Simulation summary

derived from HSE06 and from an estimate of the branch point (r2SCAN+rVV10) predicts that tellurium trioxide in P42/mnm, No. 136 has a shifted branch point energy EBP above the conduction band edge of 0.63 eV.